First-principles data

Calculations on Cu2O in Pn-3m (+2.4% biaxial strain in the (111) plane) with PET-OMAD-S (machine-learned potential) yield an E(ε) − E(0) of 1.125 meV/atom and an avg. in-plane stress (+ = tension) of 0.401 GPa.
With DFT (PBE), we obtain for a sheet of BiSbSeTe2 (biaxially strained in plane by +2%) an E(ε) − E(0) of 5.485 meV/atom and an average in-plane stress (tensile positive) of 1.300 N/m.